DFT results

- Ti₄S₅Se₃ (P3m1, trigonal), P3m1 chemical order, 10% hetero-pairs: PBE+D3(BJ) heat of formation -1.2 eV per atom
- AuB₃P₃ (Pm, monoclinic): rSCAN (remark: doubtful: it includes the strain energy of another functional's geometry) heat of formation 0.1 eV per atom
- TiPtSe₄ (P2/m, monoclinic): r2SCAN+rVV10 (remark: doubtful: it includes the strain energy of another functional's geometry) heat of formation -0.8 eV per atom
- BaSeS (Cc, monoclinic): PBE+D3(BJ) heat of formation -1.5 eV per atom
- W₄GeC₃ (P4̄3m, cubic): PBE (remark: doubtful: it includes the strain energy of another functional's geometry) heat of formation 0.5 eV per atom
- TaWTe₄ (P6̄m2, hexagonal): PBEsol (remark: doubtful: it includes the strain energy of another functional's geometry) heat of formation -0.2 eV per atom
- RuCuAl (F4̄3m, cubic): PBE heat of formation 0.3 eV per atom
- Ba₂TiRuO₆ (Amm2, orthorhombic): r2SCAN (remark: doubtful: it includes the strain energy of another functional's geometry) heat of formation -2.8 eV per atom
- GeSn₂S₃Se₃ (Cm, monoclinic): r2SCAN+rVV10 heat of formation -0.4 eV per atom
- ZrSiC₂ (R3m, rhombohedral): PBE heat of formation 0.0 eV per atom
- Ge₃Si (P4̄m2, tetragonal): PBE heat of formation 0.0 eV per atom
- MgCo6Si6 (P6/mmm): r2SCAN heat of formation -0.4 eV per atom